Calculated properties

1. gas-phase reaction Zr(OMe)4(NMe3) → Zr(OMe)4 + NMe3: PBE0-D3(BJ) (remark: not checked against measurements) ΔH_diss(298 K) of the bond 63.4 kJ mol⁻¹, ΔS_rxn at 298 K and 1 bar 139 J/(mol K)
2. the gas-phase reaction WCl5(CO) → WCl5 + CO: ωB97M-V//PBE0-D3(BJ) (remark: this method missed its lab check; spin-orbit coupling is treated only roughly) ΔH_diss(298 K) of the bond 30.1 kJ mol⁻¹, ΔG (298 K, 1 bar) -13 kJ mol⁻¹, ΔG (500 K, 1 bar) -43 kJ mol⁻¹, ΔG (700 K, 1 bar) -72 kJ mol⁻¹
3. gas-phase reaction NbCl4(OH) → NbCl4 + OH: r2SCAN-D4//PBE0-D3(BJ) (remark: not checked against measurements) ΔH_diss(298 K) of the bond 356.9 kJ mol⁻¹
4. gas-phase reaction MoO(NMe2)4 → MoO(NMe2)3 + NMe2: CCSD(T)//PBE0-D3(BJ) (remark: not checked against measurements) ΔH_diss(298 K) of the bond 161.1 kJ mol⁻¹
5. gas-phase reaction LaCp2(SMe) → LaCp2 + SMe: CCSD(T)//PBE0-D3(BJ) (remark: not checked against measurements; a large T1 diagnostic) ΔH_diss(298 K) of the bond 369.5 kJ mol⁻¹
6. gas-phase reaction GaBr3 → GaBr2 + Br: ωB97M(2)//PBE0-D3(BJ) (remark: not checked against measurements) ΔH_diss(298 K) of the bond 342.6 kJ mol⁻¹
7. the gas-phase reaction LaCl3(NMe3) → LaCl3 + NMe3: ωB97M-V//PBE0-D3(BJ) in PySCF (remark: not checked against measurements) ΔH_diss(298 K) of the bond 145.1 kJ mol⁻¹
8. the gas-phase reaction SbH2(OMe) → SbH2 + OMe: CCSD(T)//PBE0-D3(BJ) (remark: not checked against measurements) ΔH_diss(298 K) of the bond 271.3 kJ mol⁻¹